Calculated properties

We ran optB88-vdW//r2SCAN+rVV10 on the reaction [C5H13O2Si]* + Ru(PhEt)(Et-chd) → [C5H13O2Si]Ru(PhEt)* + Et-chd (Ru(PhEt)(Et-chd) = (1-ethyl-1,4-cyclohexadiene)(ethylbenzene)ruthenium) at a full inhibitor layer of trimethoxy(propyl)silane (bound by Si(nPr)(OMe)3 + H* → SiC5H13O2* + CH4O; 2.8 per nm²) on amorphous SiO2 with 4.1 OH per nm² (1.45 nm² cell) (remark: not checked against measurements; one patch of a glass that a learned potential made; the slab has a lower form) and found that its reaction energy (from the separated reactants to the separated products) is 2.30 eV.
We ran HSE06 on the S_O defect in indium gallium zinc oxide InGaZnO4 [P2/m] (with its cations ordered, on the O site with 1 Ga + 3 In neighbours at a mean 2.15 Å, net spin 1 μB at charge +5 and 0 μB at charge +4, in a metastable form at charge +4) (remark: it has rearranged away from the named sites; one charge is never the lowest (negative U); an unsure charge correction; from an extrapolated curve; such barriers missed their lab check, and real ones can be far lower) and found that its classical capture barrier from the configuration-coordinate curves (electron capture at charge +5) is 0.16 eV.
We ran PBEsol on o-Hf0.5Zr0.5O2 (Pca2₁, polar) ((101) film at +2% biaxial strain, one quasi-random Hf16Zr16O64 cell) (remark: not checked against measurements) and found that its mean static permittivity (at fixed strain) is 26.9, its static permittivity normal to the film (at fixed strain) is 24.0, its mean optical permittivity is 5.33, its static permittivity along the long axis a (at fixed strain) is 22.2, its static permittivity along b (at fixed strain) is 30.9 and its static permittivity along the polar axis c (at fixed strain) is 27.6.
When tetragonal (P42/nmc) Hf0.5Zr0.5O2 with Er on 18.8% of the cation sites and compensating vacancies on 4.69% of the O sites (stress-free, one quasi-random Hf13Zr13Er6O61 cell) is calculated with HSE06 (remark: not checked against measurements; the tetragonal cell is distorted, and is tetragonal only on average; nearer to cubic than to tetragonal), the shortest edge of the pseudocubic cell is 5.128 Å, the middle edge of the pseudocubic cell is 5.138 Å and the longest edge of the pseudocubic cell is 5.139 Å.